Formula  Case  Functional  Remark  Electron-impact ionization rate coefficient (Maxwellian electrons, kT = 2 eV) [m³/s]  Electron-impact ionization rate coefficient (Maxwellian electrons, kT = 3 eV) [m³/s]  Electron-impact ionization rate coefficient (Maxwellian electrons, kT = 5 eV) [m³/s]  Electron-impact ionization rate coefficient (Maxwellian electrons, kT = 10 eV) [m³/s]
gaseous GeCp2  name: bis(cyclopentadienyl)germanium  binary-encounter-Bethe (BEB) theory on G0W0 levels//ωB97X-D3(BJ)  not checked against measurements  1.6e-15  9.9e-15  5.2e-14  2.3e-13
gaseous CClI3  name: chlorotriiodomethane  binary-encounter-Bethe (BEB) theory on G0W0 levels//ωB97X-D3(BJ)  not checked against measurements  1.1e-15  7.9e-15  4.4e-14  1.9e-13
gaseous SnMe3(NH2)  name: amidotrimethyltin  binary-encounter-Bethe (BEB) theory on G0W0 levels//ωB97X-D3(BJ)  not checked against measurements  4.8e-16  3.8e-15  2.4e-14  1.2e-13
gaseous SiH3(OPh)  name: (phenoxy)silane  binary-encounter-Bethe (BEB) theory on G0W0 levels//ωB97X-D3(BJ)  not checked against measurements  5.8e-16  4.3e-15  2.7e-14  1.4e-13
gaseous SnH3Ph  name: trihydrido(phenyl)tin  binary-encounter-Bethe (BEB) theory on G0W0 levels//ωB97X-D3(BJ)  not checked against measurements  6.6e-16  5e-15  3e-14  1.5e-13
gaseous WSCl  name: chlorosulfidotungsten  binary-encounter-Bethe (BEB) theory on G0W0 levels//ωB97X-D3(BJ)  not checked against measurements  5.6e-16  4.2e-15  2.4e-14  1.1e-13
gaseous Zr(OMe)4(OMe2)  name: (dimethyl ether)tetramethoxozirconium  binary-encounter-Bethe (BEB) theory on Hartree-Fock orbitals with an ωB97M-V threshold  not checked against measurements  5.1e-16  4.3e-15  3e-14  1.7e-13
gaseous OsH  name: osmium monohydride  binary-encounter-Bethe (BEB) theory on G0W0 levels//ωB97X-D3(BJ)  not checked against measurements  8.1e-16  4.5e-15  2.1e-14  7.8e-14